Calculated properties

Within ωB97M-V//ωB97X-D3(BJ), the gas-phase dissociative electron attachment e⁻ + S(OEt)2 → S(OEt)⁻ + OEt (remark: not checked against measurements; a structure keeps a stray imaginary mode) is found to have a 0 K thermochemical limit for the reaction of 1.02 eV.
Within PBE0-D3(BJ)//ωB97X-D3(BJ), the gas-phase dissociative electron attachment e⁻ + Ti(NCO)(NMe2)3 → Ti(NCO)(NMe2)2 + NMe2⁻ (remark: not checked against measurements) is found to have a 0 K thermochemical limit for the reaction of 2.86 eV.
Within CCSD(T)//ωB97X-D3(BJ), the gas-phase dissociative ionization e⁻ + Mo(EtCp) → Mo⁺ + EtCp + 2 e⁻ (remark: not checked against measurements) is found to have a 0 K thermochemical limit for the reaction of 9.39 eV.
Within PBE0-D3(BJ)//ωB97X-D3(BJ), the gas-phase ion-pair formation e⁻ + Co(SiH3)(CO)4 → Co(SiH3)(CO)3⁻ (rearranged) + CO⁺ + e⁻ (remark: not checked against measurements; the double hybrid and the other functionals disagree) is found to have a 0 K thermochemical limit for the reaction of 13.34 eV.
the gas-phase dissociative ionization e⁻ + LaCl2(OSiMe3) → LaCl(OSiMe3) + Cl⁺ + 2 e⁻ was studied in B2GP-PLYP-D3(BJ)//ωB97X-D3(BJ) (remark: not checked against measurements), where its 0 K thermochemical limit for the reaction equals 18.11 eV.
the EI channel yielding rearranged C5HF6O2⁺ and neutral TiCl₃ from gas-phase TiCl₃(C5HF6O2), with 2 electrons outgoing (hfac: hexafluoroacetylacetonato) was studied in B2GP-PLYP-D3(BJ)//ωB97X-D3(BJ) (remark: not checked against measurements), where its 0 K thermochemical limit for the reaction equals 14.09 eV.
Within r2SCAN-D4//ωB97X-D3(BJ), the gas-phase dissociative electron attachment e⁻ + SbH(NEtMe)2 → SbH(NEtMe)⁻ + NEtMe (remark: not checked against measurements) is found to have a 0 K thermochemical limit for the reaction of 0.79 eV.
Within CCSD(T)//ωB97X-D3(BJ), the gas-phase dissociative electron attachment e⁻ + SnH2(NMe2)2 → SnH(NMe2)2 + H⁻ (remark: not checked against measurements) is found to have a 0 K thermochemical limit for the reaction of 2.27 eV.
Within r2SCAN-D4//ωB97X-D3(BJ), dissociative electron attachment to gas-phase Co(CO)₂(NO)(py) yielding Co(CO)₂(NO)⁻ and pyridine (py: pyridine) (remark: not checked against measurements) is found to have a 0 K thermochemical limit for the reaction of -0.75 eV.
Within ωB97M-V//ωB97X-D3(BJ), the gas-phase dissociative ionization e⁻ + Zn(SMe) → Zn + SMe⁺ (rearranged) + 2 e⁻ (remark: not checked against measurements) is found to have a 0 K thermochemical limit for the reaction of 8.76 eV.
Within ωB97M-V//ωB97X-D3(BJ), the gas-phase dissociative electron attachment e⁻ + Te(NH2)(OtBu) → Te(NH2) + OtBu⁻ (remark: not checked against measurements) is found to have a 0 K thermochemical limit for the reaction of 0.57 eV.
Within ωB97M-V//ωB97X-D3(BJ), the gas-phase ion-pair formation e⁻ + B(NH2)(NHtBu)2 → B(NH2)(NHtBu)⁺ + NHtBu⁻ + e⁻ (remark: not checked against measurements) is found to have a 0 K thermochemical limit for the reaction of 9.42 eV.
Within B2GP-PLYP-D3(BJ)//ωB97X-D3(BJ), the gas-phase dissociative electron attachment e⁻ + MnCp(CO)(SMe2) → Mn(CO)(SMe2)⁻ (rearranged) + Cp (remark: not checked against measurements; spin-contaminated) is found to have a 0 K thermochemical limit for the reaction of 0.63 eV.
the gas-phase ion-pair formation e⁻ + AlH(NMe2)2 → AlH(NMe2)⁻ + NMe2⁺ (rearranged) + e⁻ was studied in r2SCAN-D4//ωB97X-D3(BJ) (remark: not checked against measurements), where its 0 K thermochemical limit for the reaction equals 8.66 eV.
Within B2GP-PLYP-D3(BJ)//ωB97X-D3(BJ), the gas-phase dissociative ionization e⁻ + SnCl2(NMe2)2 → SnCl2(NMe2) + NMe2⁺ (rearranged) + 2 e⁻ (remark: not checked against measurements) is found to have a 0 K thermochemical limit for the reaction of 7.90 eV.
Within ωB97M-V//ωB97X-D3(BJ), the gas-phase ion-pair formation e⁻ + CoCp(CO)(thf) → Co(CO)(thf)⁺ + Cp⁻ + e⁻ (thf: tetrahydrofuran) (remark: not checked against measurements; the double hybrid and the other functionals disagree; a ground state's spin is unsure) is found to have a 0 K thermochemical limit for the reaction of 6.76 eV.
Within ωB97M-V//ωB97X-D3(BJ), the gas-phase dissociative electron attachment e⁻ + NiMe2(tmeda) → NiMe2⁻ + tmeda (tmeda: tetramethylethylenediamine) (remark: not checked against measurements) is found to have a 0 K thermochemical limit for the reaction of 0.13 eV.
Within B2GP-PLYP-D3(BJ)//ωB97X-D3(BJ), the gas-phase ion-pair formation e⁻ + NbF5(OMe2) → NbF5⁻ + Me2O⁺ + e⁻ (remark: not checked against measurements) is found to have a 0 K thermochemical limit for the reaction of 9.02 eV.
the gas-phase dissociative ionization e⁻ + AlCl2(NMe2) → AlCl2 + NMe2⁺ (rearranged) + 2 e⁻ was studied in r2SCAN-D4//ωB97X-D3(BJ) (remark: not checked against measurements), where its 0 K thermochemical limit for the reaction equals 9.68 eV.
the gas-phase dissociative electron attachment e⁻ + ZrPh(OMe)3 → ZrPh(OMe)2⁻ + OCH3 was studied in PBE0-D3(BJ)//ωB97X-D3(BJ) (remark: not checked against measurements; a ground state's spin is unsure), where its 0 K thermochemical limit for the reaction equals 4.49 eV.
the gas-phase dissociative ionization e⁻ + Nb(NMe2)5 → Nb(NMe2)4 + NMe2⁺ (rearranged) + 2 e⁻ was studied in r2SCAN-D4//ωB97X-D3(BJ) (remark: not checked against measurements), where its 0 K thermochemical limit for the reaction equals 8.12 eV.
Within r2SCAN-D4//ωB97X-D3(BJ), the gas-phase dissociative ionization e⁻ + Y(allyl)3 → Y(allyl)2⁺ + allyl + 2 e⁻ (remark: not checked against measurements) is found to have a 0 K thermochemical limit for the reaction of 8.05 eV.
the gas-phase dissociative ionization e⁻ + LaEt2(NH2) → LaEt2 + NH2⁺ + 2 e⁻ was studied in r2SCAN-D4//ωB97X-D3(BJ) (remark: not checked against measurements), where its 0 K thermochemical limit for the reaction equals 14.94 eV.
the gas-phase dissociative ionization e⁻ + Me2NNH2 → NMe2⁺ (rearranged) + NH2 + 2 e⁻ (parent molecule: 1,1-dimethylhydrazine) was studied in r2SCAN-D4//ωB97X-D3(BJ), where its 0 K thermochemical limit for the reaction equals 8.23 eV.